Relaxed structures from a DFT study of the etch step (*As)2(*AsBr)GaBr → the surface without it + GaBr(g) (GaBr leaving; once the site has reacted with 1 Br2) on bare In0.5Ga0.5As(110)

They can include metastable forms and reference structures, such as a clean host or a free molecule. Learned potentials proposed many of the starting structures, and made any amorphous part.

A slab (As30Br2Ga15In15), relaxed in r2SCAN+rVV10 with the first 24 atoms held:
62
Lattice="10.1604 0 0 -0.0606 14.3474 0 0 0 22.5" pbc="T T F"
As 9.29 2.441 6
As 2.495 7.223 6.001
As 5.863 12.005 6.002
As 2.868 0.101 6.187
As 6.235 4.884 6.186
As 9.6 9.665 6.185
In 0.324 0.246 6.726
In 3.692 5.027 6.726
In 7.057 9.808 6.729
Ga 7.025 2.679 6.833
Ga 0.23 7.46 6.834
Ga 3.598 12.243 6.835
As 5.894 1.146 8.337
In 0.028 3.471 8.277
As 9.26 5.927 8.338
In 3.393 8.253 8.278
As 2.467 10.711 8.339
In 6.761 13.036 8.279
Ga 3.418 1.101 8.382
Ga 6.785 5.884 8.382
Ga -0.008 10.668 8.379
As 2.648 3.445 8.492
As 6.013 8.226 8.495
As 9.381 13.01 8.493
As 5.928 4.765 10.431
As 9.29 9.548 10.429
As 2.507 14.327 10.446
As 9.449 2.24 10.489
In 6.819 2.306 10.502
Ga 3.45 4.693 10.486
In 0.044 7.091 10.489
As 2.669 7.055 10.537
Ga 6.803 9.477 10.49
In 3.43 11.867 10.49
Ga 0.029 14.237 10.487
As 6.056 11.853 10.552
Ga 0.132 3.523 12.409
As 2.576 3.52 12.488
As 5.901 8.272 12.455
As 9.256 13.07 12.476
As 9.407 5.802 12.63
Ga 3.439 8.239 12.594
As 2.644 10.589 12.64
Ga 6.771 13.041 12.64
In 3.479 1.048 12.697
As 6.105 1.059 12.669
In 6.765 5.793 12.72
In 0.011 10.6 12.695
Ga 0.33 7.36 14.146
In 7.027 9.78 14.222
Ga 3.744 12.129 14.162
In 0.451 0.047 14.276
In 3.625 5.045 14.317
As 9.321 2.361 14.36
Ga 6.752 2.44 14.627
As 2.664 7.407 14.788
As 6.073 12.12 14.821
As 6.102 4.745 15.036
As 9.492 9.41 14.965
As 2.827 14.213 15.033
Br 0.182 3.678 16.05
Br 6.436 1.186 16.573

A slab (As30Br2Ga15In15), relaxed in r2SCAN+rVV10 with the first 24 atoms held:
62
Lattice="10.1604 0 0 -0.0606 14.3474 0 0 0 22.5" pbc="T T F"
As 9.29 2.441 6
As 2.495 7.223 6.001
As 5.863 12.005 6.002
As 2.868 0.101 6.187
As 6.235 4.884 6.186
As 9.6 9.665 6.185
In 0.324 0.246 6.726
In 3.692 5.027 6.726
In 7.057 9.808 6.729
Ga 7.025 2.679 6.833
Ga 0.23 7.46 6.834
Ga 3.598 12.243 6.835
As 5.894 1.146 8.337
In 0.028 3.471 8.277
As 9.26 5.927 8.338
In 3.393 8.253 8.278
As 2.467 10.711 8.339
In 6.761 13.036 8.279
Ga 3.418 1.101 8.382
Ga 6.785 5.884 8.382
Ga -0.008 10.668 8.379
As 2.648 3.445 8.492
As 6.013 8.226 8.495
As 9.381 13.01 8.493
As 5.908 4.715 10.369
As 9.287 9.556 10.441
As 2.571 0 10.459
In 6.861 2.268 10.503
As 9.478 2.264 10.528
Ga 3.43 4.693 10.479
In 0.04 7.094 10.493
As 2.667 7.053 10.537
Ga 6.799 9.49 10.483
In 3.419 11.882 10.487
As 6.044 11.851 10.542
Ga 0.02 14.245 10.503
As 2.536 3.495 12.459
In 6.836 5.883 12.507
As 5.883 8.308 12.465
As 9.26 13.108 12.509
Ga 0.053 3.413 12.601
As 9.445 5.785 12.644
Ga 3.418 8.255 12.582
As 2.63 10.594 12.634
Ga 6.784 13.028 12.618
In 3.494 1.037 12.741
As 6.118 1.048 12.67
In 0.001 10.648 12.701
Ga 0.267 7.411 14.154
Ga 3.715 12.152 14.156
In 0.339 0.246 14.292
In 3.423 5.117 14.256
In 7.009 9.796 14.255
As 5.962 4.419 14.538
Ga 7.2 2.157 14.603
As 9.579 2.619 14.822
As 2.621 7.477 14.818
As 6.047 12.137 14.809
As 9.479 9.461 14.977
As 2.742 14.199 15.007
Br 6.88 5.818 16.216
Br 6.416 1.211 16.586

A slab (As30Br2Ga15In15), relaxed in r2SCAN+rVV10 with the first 24 atoms held:
62
Lattice="10.1604 0 0 -0.0606 14.3474 0 0 0 25" pbc="T T F"
As 9.29 2.441 6
As 2.495 7.223 6.001
As 5.863 12.005 6.002
As 2.868 0.101 6.187
As 6.235 4.884 6.186
As 9.6 9.665 6.185
In 0.324 0.246 6.726
In 3.692 5.027 6.726
In 7.057 9.808 6.729
Ga 7.025 2.679 6.833
Ga 0.23 7.46 6.834
Ga 3.598 12.243 6.835
As 5.894 1.146 8.337
In 0.028 3.471 8.277
As 9.26 5.927 8.338
In 3.393 8.253 8.278
As 2.467 10.711 8.339
In 6.761 13.036 8.279
Ga 3.418 1.101 8.382
Ga 6.785 5.884 8.382
Ga -0.008 10.668 8.379
As 2.648 3.445 8.492
As 6.013 8.226 8.495
As 9.381 13.01 8.493
As 5.928 4.762 10.429
As 9.29 9.549 10.428
As 2.506 14.327 10.447
As 9.449 2.237 10.488
In 6.821 2.304 10.504
Ga 3.45 4.693 10.485
In 0.044 7.091 10.488
As 2.669 7.054 10.536
Ga 6.803 9.478 10.491
In 3.426 11.866 10.492
Ga 0.028 14.234 10.489
As 6.054 11.853 10.55
Ga 0.128 3.517 12.411
As 2.572 3.519 12.487
As 5.899 8.271 12.455
As 9.256 13.065 12.476
As 9.405 5.797 12.627
Ga 3.436 8.24 12.595
As 2.644 10.589 12.642
Ga 6.77 13.038 12.637
In 3.478 1.049 12.698
As 6.103 1.056 12.669
In 6.762 5.793 12.717
In 0.011 10.596 12.7
Ga 0.327 7.358 14.139
In 7.021 9.778 14.224
Ga 3.744 12.13 14.165
In 0.447 0.046 14.277
In 3.621 5.043 14.317
As 9.317 2.36 14.363
Ga 6.746 2.439 14.627
As 2.659 7.405 14.789
As 6.073 12.119 14.82
As 6.099 4.745 15.034
As 9.486 9.404 14.965
As 2.824 14.212 15.033
Br 0.185 3.679 16.047
Br 6.43 1.186 16.574

A slab (As30BrGa14In15), relaxed in r2SCAN+rVV10 with the first 24 atoms held:
60
Lattice="10.1604 0 0 -0.0606 14.3474 0 0 0 25" pbc="T T F"
As 9.29 2.441 6
As 2.495 7.223 6.001
As 5.863 12.005 6.002
As 2.868 0.101 6.187
As 6.235 4.884 6.186
As 9.6 9.665 6.185
In 0.324 0.246 6.726
In 3.692 5.027 6.726
In 7.057 9.808 6.729
Ga 7.025 2.679 6.833
Ga 0.23 7.46 6.834
Ga 3.598 12.243 6.835
As 5.894 1.146 8.337
In 0.028 3.471 8.277
As 9.26 5.927 8.338
In 3.393 8.253 8.278
As 2.467 10.711 8.339
In 6.761 13.036 8.279
Ga 3.418 1.101 8.382
Ga 6.785 5.884 8.382
Ga -0.008 10.668 8.379
As 2.648 3.445 8.492
As 6.013 8.226 8.495
As 9.381 13.01 8.493
Ga 3.443 4.724 10.431
As 5.911 4.763 10.361
As 9.302 9.546 10.443
As 2.505 14.272 10.404
As 9.422 2.247 10.513
In 6.796 2.313 10.496
In 0.021 7.063 10.525
As 2.658 7.064 10.537
Ga 6.816 9.451 10.542
In 3.468 11.828 10.495
Ga 0.018 14.256 10.483
As 6.096 11.915 10.626
As 2.506 3.453 12.28
Ga 0.103 3.437 12.508
As 5.955 8.136 12.523
As 9.318 13.131 12.523
In 3.496 1.044 12.592
Ga 3.488 8.151 12.623
As 2.69 10.52 12.646
In 6.757 5.552 12.719
As 9.404 5.741 12.672
In 0.051 10.624 12.692
As 6.07 1.432 12.836
Ga 6.846 13.168 12.757
Ga 0.432 7.275 14.149
Ga 3.787 12.106 14.117
In 0.554 0.206 14.241
In 7.126 9.739 14.198
In 3.601 4.677 14.251
As 6.069 3.512 14.418
As 9.635 2.533 14.745
As 2.792 7.158 14.771
As 6.11 12.082 14.828
As 9.601 9.363 14.945
As 2.93 14.2 14.946
Br 1.396 3.456 15.955
